First-principles data

evGW0@r²SCAN run on SiN (silicon mononitride) in Pnnm, #58 finished: theoretical band gap = 3.33 eV
BEEF-vdW run on rhombohedral boron monosulfide finished: theoretical band gap = 2.47 eV [experiment: optical gap 3.1 eV (rhombohedral (r-BS), powder, absorption onset at 400 nm, p-type, UV-vis absorption)]
sX-LDA run on Sr2CuO2I in R-3m, #166 finished: theoretical band gap = 3.65 eV
MS2 run on ZrGa6 intermetallic in Fm-3m, #225 finished: theoretical band gap = 0.00 eV
DFT (PBEsol) run on GaBP2 in P3m1, #156 (remark: doubtful: the gap is so narrow that the bands may be crossed or inverted) finished: theoretical band gap = 0.02 eV
HSE06+D3 run on C18H22P2O4 in P-1 finished: theoretical band gap = 4.14 eV
HSE06 hybrid DFT run on K2Li4SbAs in Pmm2, #25, (001) in-plane biaxial strain of +2.25%, no out-of-plane cell relaxation finished: theoretical band gap = 1.27 eV
DFT (PBEsol) run on Ni3Tl2SeS in R3m, #160 finished: theoretical band gap = 0.00 eV
r²SCAN+rVV10 run on Ge8H24N6NiO4 in P-1, #2 finished: theoretical band gap = 1.90 eV
MS1 run on HfInS2 in R-3m finished: theoretical band gap = 0.00 eV
DFT (PBEsol) run on NbCu2CoAl2 intermetallic in Pmma, #51, fixed NbRu2CoAl2 cell finished: theoretical band gap = 0.00 eV
DD-RSH-CAM run on potassium cadmium tin bromide (K2CdSnBr6) in R3, #146 finished: theoretical band gap = 3.29 eV
r²SCANh run on HfCrRuAl intermetallic in F-43m, #216, biaxially strained by +1.6% in the (111) plane finished: theoretical band gap = 0.44 eV
PBEsol+DMFT run on Sc3TiO in Pm-3m (remark: not the ground state) finished: theoretical band gap = 0.00 eV
r²SCAN+D3(BJ) run on ZrSc2Pt3Zn3 intermetallic in Amm2, #38 finished: theoretical band gap = 0.00 eV
M06-2X run on indium aluminum gallium selenide (In2AlGa3Se6) in P-1, #2, P-1 ordered phase, 20% dissimilar pairs finished: theoretical band gap = 3.75 eV
LC-ωPBE run on lithium barium chromium oxide (Li2BaCrO4) in I-42m, #121 finished: theoretical band gap = 9.14 eV
HSE06 hybrid DFT run on CaCuO2 in P21/m, at 4 GPa finished: theoretical band gap = 0.00 eV [experiment: CaCuO2 (P4/mmm) at ambient pressure: band gap 1.5 eV]
r²SCAN+D3(BJ) run on hafnium titanium tin sulfide (HfTiSnS6) in R-3, #148, uniaxially strained by +2.25% along [11-20] finished: theoretical band gap = 0.41 eV
mBEEF run on Hf4CdGaN2 in P-6m2 finished: theoretical band gap = 0.00 eV
DFT-LDA run on Ti3Co3Si2Ge in P-6, #174 finished: theoretical band gap = 0.00 eV
HSE06 hybrid DFT run on Sc4ZrFe5 intermetallic in P4/mmm, #123, at 6 GPa (remark: doubtful) finished: theoretical band gap = 0.00 eV
HSE06 hybrid DFT run on As4Al2NSb5 in Pm, #6 finished: theoretical band gap = 0.00 eV
N12-SX run on In2AlP2As in I4/mmm, #139 finished: theoretical band gap = 0.00 eV